DFT results

With LDA, we obtain for an AgPbSn(1 1 0) slab in No. 69 (9.9 Å thin film) a work function of 4.32 eV.
Calculations on a NbPS(0 0 1) slab in No. 71 (12.0 Å thin film) with PBE yield a work function of 5.07 eV.
Calculations on a (010) slab of NiCu2 (approximately 11 Å thick) with PBEsol yield a work function of 4.89 eV.
With PBEsol, we obtain for the (11-20) surface of CdPb in R-3m (10.1 Å film) a work function of 3.92 eV.
Calculations on a δ′-dititanium nitride(0 0 1) slab (6.6 Å thin film) with PBEsol yield a work function of 3.60 eV.
Calculations on a Co3Pd2(0 0 1) slab in No. 12 (4.1 Å thin film) with PBEsol yield a work function of 4.54 eV.
When In (I4/mmm) is measured, the work function is 4.09 eV (polycrystal, photoelectric effect). Calculations on the (001) surface of In in Im-3m (7.6 Å film) with r²SCAN yield a work function of 4.02 eV.
Calculations on the (111) surface of LaIn3 in Pm-3m (8.1 Å film) with revPBE yield a work function of 3.41 eV.